rev-vdW-DF2 predicts that a neutral Pt monovacancy (V_Pt) (site 1 of 4) in Hf2Pt9Ga (space group P4/mmm) (24-atom cell, from the pure elements) (remark: doubtful: it includes the strain energy of another functional's geometry) has a ΔE_f of 1.45 eV.
r2SCAN gives the Sc2VC2 (110) surface (space group C2/c) (9.1 Å film) an average nearest-neighbor distance ⟨d_NN⟩ of 2.060 Å, a geometric slab thickness excluding atomic radii of 8.493 Å and a smallest interatomic separation of 1.924 Å.
SOGGA predicts that Rb3AuI2 (space group I4/mmm) (remark: doubtful) has a harmonic average of the effective mass of holes over crystal directions of 2.052 m₀.
r2SCAN predicts that a neutral Zn monovacancy (V_Zn) (next to 4 Te) in HgZn3STe3 (space group P3m1) (32-atom cell) has a computed maximum gap around the Fermi energy of 0.496 eV and a computed gap between the highest occupied and lowest unoccupied levels of 0.000 eV.
HSE06 predicts that Ti5Rh3 (space group P4/mmm) has an electronic DOS in a window of about ±0.4 eV centered on the Fermi energy of 0.475 states/eV per atom.
PBEsol gives a W-on-Cu substitution (W_Cu) in wurtzite-stannite MgCu2SiS4 (1 in 8) a M_tot per cell of 1 μB and a max. atomic spin moment m_s of 0.446 μB.
PBEsol gives a Pb-on-Ge substitution (Pb_Ge) (6-fold site) in EuCoGe3 (space group I4mm) (1 in 15) a length of lattice vector a of 4.286 Å, a c lattice constant of 9.861 Å, an average distance from the dopant site to its 2 nearest neighbors of 2.510 Å and a relative change in volume per atom of 2.968 %.
HSE06 predicts that the (010) surface of ScTeSe (space group Cmcm) (14.5 Å film) has a work function φ of 6.54 eV.
r2SCAN gives Hf3Pd12Ag (space group P4/mmm) a length of lattice vector a of 3.975 Å and a c lattice constant of 15.94 Å.
r2SCAN+D4 predicts that a 2D sheet of H2Cd2O3 has an ionization energy of 4.00 eV.
HSE03 gives the CoNi (010) surface (space group Pnma) (7.9 Å film) a work function φ of 4.27 eV.
PBEsol predicts that a vanadium-on-Y substitution in yttrium tetraboride (YB4) (space group P4/mbm) (1 in 8) (remark: doubtful) has a M_tot per cell of 1.646 μB and a max. atomic spin moment m_s of 1.692 μB.
r2SCAN predicts that a neutral vanadium monovacancy (v_V) in TaV2Si6 (space group C222) (36-atom cell) has an average outward displacement of the defect's nearest neighbors of -0.035 Å and a largest displacement of a host atom of 0.119 Å.
r2SCAN+D3(BJ) gives a neutral Se-on-Te antisite (site 1 of 2) in In3GaTe2Se2 (space group R3m) (32-atom cell) a computed maximum gap around the Fermi energy of 0.318 eV and a computed gap between the highest occupied and lowest unoccupied levels of 0.318 eV.
HSEsol predicts that the GaAlSb2 (110) surface (space group Pca21) (10.6 Å film) (remark: doubtful: it includes the strain energy of another functional's geometry) has a specific surface energy of 0.81 J m⁻².
PBEsol+DMFT gives γ-palladium chloride a largest persistent d-electron local moment in the paramagnet of 0.024 μB and a max. instantaneous d moment of 0.836 μB.
HSE06 gives a neutral S monovacancy (V_S) (site 3 of 7) in MgCd2Zn4S7 (space group Cm) (28-atom cell, from the pure elements) a ΔE_f of 3.10 eV.
BEEF-vdW gives a sheet of NiBi2F8 (space group C2/m) (2 layers) (remark: not the ground state) a max. atomic spin moment m_s of 1.703 μB.
r2SCAN+D3(BJ)-ATM predicts that a Rh-on-Si substitution (Rh_Si) in davemaoite (calcium metasilicate) (space group Pm-3m) (1 in 8) (remark: doubtful: the run may have ended in a false, metastable or unconverged electronic or spin state) has a computed maximum gap around the Fermi energy of 2.527 eV and a computed gap between the highest occupied and lowest unoccupied levels of 0.000 eV.
PBEsol gives a Re-on-W substitution (Re_W) in UWC2 (space group Pnma) (25% Re) an electronic DOS in a window of about ±0.4 eV centered on the Fermi energy of 0.977 states/eV per atom.
HSE06 gives the HfZr2TiN4 (11-20) surface (space group P3m1) (6.2 Å film) an electronic DOS in a window of about ±0.2 eV centered on the Fermi energy of 0.346 states/eV per atom.
HSE06 predicts that the (100) facet of potassium trisulfide (K2S3) (space group Cmc21) (10.8 Å film) has an average nearest-neighbor distance ⟨d_NN⟩ of 2.497 Å, a geometric slab thickness excluding atomic radii of 10.42 Å and a smallest interatomic separation of 2.053 Å.
PBEsol predicts that CsKO8BrCl (space group R3m) (remark: doubtful) has a harmonic average of the effective mass of holes over crystal directions of 6.830 m₀.
r2SCAN gives a neutral Si antisite on the Se site (Si_Se) (site 2 of 2) in Sc4SiSe3 (space group I4/mmm) (32-atom cell) an electronic DOS in a window of about ±0.4 eV centered on the Fermi energy of 0.339 states/eV per atom.